First-principles data

At the r2SCAN meta-GGA level, bcc Ta Σ3 (112)[11̄0] symmetric tilt grain boundary containing C solute (one solute atom per 0.80 nm²) (remark: not checked against measurements; the host has moments that may be an artifact) shows a ΔE_seg,FS from interstitial bulk Ta, minimum-energy site on either fracture surface, negative if bound of -0.15 eV.